Computed values

## Ga2Al4P3As3 [Pm], -1% biaxial strain in the (001) plane
DFT (r2SCAN) results
reciprocal of the direction-averaged inverse hole effective mass: 0.268 m0
energy relative to the unstrained structure: 2.547 meV per atom
average of the two in-plane principal stresses (tension taken as positive): -1.909 GPa

## ErAgTe$_2$ [#113], at 4 GPa
N12-SX results
total magnetic moment per atom: 0.8 μB/atom

## Ga2BiSb [P-4m2], P-4m2 order with 33% unlike pairs
DFT-PBEsol results
volume: 30 Å³/atom

## Pb2SeS3 [Cmmm]
PET-MAD-S 1.6 (machine-learned potential) results
aggregate shear-wave velocity V$_S$: 1.874 km s⁻¹
θ$_D$ from elastic constants: 213.6 K

## Cd$_3$MgZn$_2$Se$_5$Te [#8], sheared by +2.25% between the [100] and [010] axes
DFT (r2SCAN) results
reciprocal of the direction-averaged inverse hole effective mass: 0.309 m0
energy relative to the unstrained structure: 0.579 meV per atom
shear stress: 0.311 GPa

## C$_{14}$H$_{18}$Ag$_2$Cl$_4$As$_2$ [#12]
SCAN+rVV10 results
calculated E$_{gap}$: 0.0 eV

## Tl$_2$CdZnF$_6$ [#225]
AM05 results
arithmetic mean of the Voigt and Reuss shear moduli: 21.46 GPa
Hill-averaged Young's modulus: 58.42 GPa
elastic stiffness coefficient c$_{11}$: 114.5 GPa
elastic stiffness coefficient c$_{12}$: 47.84 GPa
elastic stiffness coefficient c$_{44}$: 15.87 GPa

## GeSi$_3$ [#115], constrained to the SnSi$_3$ lattice
MACE-MPA-0 (machine-learned potential) results
elastic stiffness coefficient c$_{44}$: 42.00 GPa
isotropic Poisson ratio (VRH): 0.168
polycrystalline longitudinal sound velocity: 5.893 km s⁻¹
aggregate shear-wave velocity V$_S$: 3.722 km s⁻¹
θ$_D$ from elastic constants: 422.8 K

## SrAgO2 [P4/mmm]
DFT (r2SCAN) results
θ$_D$ from elastic constants: 391.5 K

## C6H18B3Cl6N3Si3 [R3c]
rVV10 results
E$_f$: -0.6 eV atom⁻¹

## FeCo$_2$PtN [#123], -1% (001) biaxial strain
SevenNet-0 (machine-learned potential) results
energy relative to the unstrained structure: 2.487 meV per atom
average of the two in-plane principal stresses (tension taken as positive): -3.814 GPa

## Cs$_4$RbKP$_2$ [#189]
PET-OMat-S (machine-learned potential) results
arithmetic mean of the Voigt and Reuss shear moduli: 5.31 GPa
Hill-averaged Young's modulus: 13.68 GPa
elastic stiffness coefficient c$_{11}$: 17.92 GPa
elastic stiffness coefficient c$_{12}$: 8.81 GPa
elastic stiffness coefficient c$_{13}$: 6.43 GPa
elastic stiffness coefficient c$_{33}$: 18.24 GPa

## NiAg$_2$CuSn$_2$ [#71]
SevenNet-l3i5 (machine-learned potential) results
volume: 18 Å³/atom

## HgPbZn$_2$S$_3$Se [#8]
r2SCAN+rVV10 results
m$_e$*: 0.28 m0

## Y$_2$SeO$_6$ [#121], -2% (110) biaxial strain
TPSSh results
calculated minimum direct band gap: 4.983 eV

## Au$_2$Cu$_2$SnBi [#65]
DFT-PBEsol results
near-Fermi-level density of states (DOS, window half-width ≈ 0.4 eV): 0.336 states/eV per atom